{"formula": "TaMo2N3", "sg": "P-31m", "case": "neutral Mo vacancy (site 1 of 3), 36-atom cell, from the pure elements", "xc": "GGA-PBEsol", "E_f [eV]": 1.01}
{"formula": "Y2FeGa6", "case": "(111) film, approximately 15 Å thick, indexed in the unit cell of the ordered structure", "xc": "GGA-PBEsol", "density of states within about 0.2 eV of the Fermi energy [states/eV per atom]": 0.483, "spin polarization near the Fermi level [%]": -22.38, "highest spin magnetic moment among all atomic sites [μB]": 1.910}
{"formula": "W3VS7Se", "sg": "Pm, no. 6", "case": "neutral S vacancy defect (site 2 of 7), 24-atom supercell, referenced to the pure elements", "xc": "HSE06+D3(BJ)", "remark": "doubtful: it includes the strain energy of another functional's geometry", "E_f [eV]": 4.06}
{"formula": "ScPt2Sn", "sg": "P6_3/mmc, no. 194", "case": "neutral O at an interstitial site, 32-atom simulation cell", "xc": "r²SCAN", "density of states within about 0.4 eV of the Fermi energy [states/eV per atom]": 0.372}
{"formula": "Ca3Mg2Ga", "sg": "Cmmm, no. 65", "case": "(100) face, t_film = 8.0 Å", "xc": "GGA-PBEsol", "density of states within about 0.2 eV of the Fermi energy [states/eV per atom]": 0.895}
{"formula": "H2VSeO5", "sg": "P-1, no. 2", "xc": "r²SCAN+D3(BJ)", "highest spin magnetic moment among all atomic sites [μB]": 0.777}
{"formula": "Ba2La2ZnW2O12", "sg": "R-3, no. 148", "case": "neutral native La interstitial, 38-atom simulation cell", "xc": "r²SCAN", "net spin magnetisation per cell [μB]": 1, "highest spin magnetic moment among all atomic sites [μB]": 0.235}
{"formula": "SrCrMn2F8", "sg": "Cmmm, no. 65", "case": "(100) face, t_film = 10.5 Å", "xc": "LDA", "remark": "not the ground state", "highest spin magnetic moment among all atomic sites [μB]": 4.646}
{"formula": "Tl2ZrS3", "sg": "P2_1/m, no. 11", "case": "Sb atom occupying a Zr lattice site, 1/4 substitution", "xc": "PET-MAD-S 1.6 (machine-learned potential)", "remark": "doubtful: it includes the strain energy of another functional's geometry", "ΔE_sub [eV]": 5.02}
{"formula": "MgCdZnTe3", "sg": "Imm2, no. 44", "case": "(100) face, t_film = 8.9 Å", "xc": "r²SCAN", "EA [eV]": 3.44}
{"formula": "Ti5MoCu2", "sg": "I4/mmm, no. 139", "case": "(100) face, t_film = 6.7 Å", "xc": "r²SCAN", "γ_surf [J/m²]": 2.05}
{"formula": "Hf4PtAu7Al4", "sg": "Imm2, no. 44", "case": "small pair separation", "xc": "MACE-MPA-0 (machine-learned potential)", "pair interaction energy (negative = attractive) [eV]": -0.038}